1. (111) surface of TiN with a full oxygen overlayer where the next nitrogen layer would lie and hydrogen on every third oxygen atom, C atom (in C4HF5, which has no bond to the surface; bonded to 2 F and C; one of 2 alike) of reacted hexafluorobutadiene (split into C4HF5 (with H from the slab, with no bond to the surface) and HF (with H from the slab, with no bond to the surface)), coverage 1.08 per nm²: r²SCAN ΔSCF on r²SCAN+rVV10 geometries (remark: not checked against measurements; an idealized termination; other products may be lower) initial-state term of ΔEB(C 1s) relative to C bonded to 2 F and C in gaseous C4F6 (adsorbate-free work function φ added to the surface EB) -2.34 eV
2. hydroxylated α-Al2O3(0001) termination with 15.3 μ-OH/nm², C atom (in C5HF6O2, which has no bond to the surface; bonded to O and 2 C; one of 2 alike) of reacted hexafluoroacetylacetone (enol) (split into C5HF6O2 (with no bond to the surface) and H (on O)), coverage 0.73 per nm²: r²SCAN ΔSCF on r²SCAN+rVV10 geometries (remark: not checked against measurements; other products may be lower) initial-state part of the C 1s shift (relative to C bonded to O and 2 C in gaseous Hhfac, 1.23, 1.43 and 1.54 Å from its heavy neighbours) -1.79 eV
3. adsorbate-free Ru (0001) facet, C atom (in C6H18N3Ti; bonded to 3 H and N; C-N 1.44 Å) of the adsorbed product of the step Ti(NMe2)4 → Ti(NMe2)3* + NMe2*, coverage 0.99 per nm²: r²SCAN ΔSCF on r²SCAN+rVV10 geometries (remark: not checked against measurements; the product may have lower forms) initial-state part of the C 1s shift (relative to C bonded to 3 H and N in gaseous Ti(NMe2)4, after adding the adsorbate-free surface's work function) 1.50 eV
4. hydroxylated monoclinic HfO2(-111), with 2.3 terminal OH, 2.3 bridging OH and 2.3 H2O per nm², C atom (in C2H3O2; bonded to 2 O and C) of reacted acetic acid (split into C2H3O2 (on Hf) and H (on O)), coverage 0.76 per nm²: r²SCAN ΔSCF on r²SCAN+rVV10 geometries (remark: not checked against measurements; other products may be lower) initial-state C 1s binding energy shift with respect to C bound to 2 O and another C in gaseous AcOH 0.07 eV
5. bare Si(100), with buckled dimers (p(2×2)), C atom (bonded to H and 2 C; one of 3 alike) of intact adsorbed pyridine, coverage 0.85 per nm²: r²SCAN ΔSCF on r²SCAN+rVV10 geometries (remark: not checked against measurements) initial-state part of the C 1s shift (relative to C bonded to H and 2 C in gaseous pyridine, 1.39 and 1.39 Å from its heavy neighbours) 1.94 eV
6. Mo(110), with half a layer of O in threefold hollows (2×1), C atom (bonded to 3 H and N; one of 8 alike) of intact adsorbed Sn(NMe2)4, coverage 0.89 per nm²: r²SCAN ΔSCF on r²SCAN+rVV10 geometries (remark: not checked against measurements) ΔE_initial(C 1s) relative to C bonded to 3 H and N in Sn(NMe₂)₄(g), after adding the work function Φ of the adsorbate-free surface 1.13 eV